[SevenNet-0+D3(BJ) (machine-learned potential)] In7GaP3As5 [P1], neutral Ga-on-As antisite (site 4 of 5), 32-atom cell, from the pure elements: defect formation energy = 1.13 eV
[HSE06] In4MgSr5 (110) surface [P4/mmm], slab thickness = 11.4 Å (remark: doubtful): average DOS within approximately ±0.2 eV of the Fermi level = 0.537 states/eV per atom
[PBEsol] AlN3Ti2V2 [P6_3/mmc]: average DOS within approximately ±0.4 eV of the Fermi level = 0.525 states/eV per atom, GH = 152.7 GPa, E_VRH = 375.0 GPa, elastic constant C11 = 450.3 GPa, elastic constant C12 = 129.8 GPa, elastic constant C13 = 124.9 GPa
[r2SCAN] CGaZr2 (11-20) surface [R-3m], slab thickness = 4.9 Å: γ_surf = 2.25 J m-2
[LDA] CaAuInGa [Cmc21], (010) surface, 10.5 Å film: average DOS within approximately ±0.2 eV of the Fermi level = 0.349 states/eV per atom
[vdW-DF3-opt1] Cs3Se2Te2 [P-1]: average DOS within approximately ±0.2 eV of the Fermi level = 0.219 states/eV per atom
[HSEsol] AlLiP2S6 [C2/c], nanosheet, 1L nanosheet: ionisation energy = 7.19 eV
[r2SCAN] Cu2ErIn (110) surface [Fm-3m], slab thickness = 4.6 Å: net magnetization = 0.72 μB per atom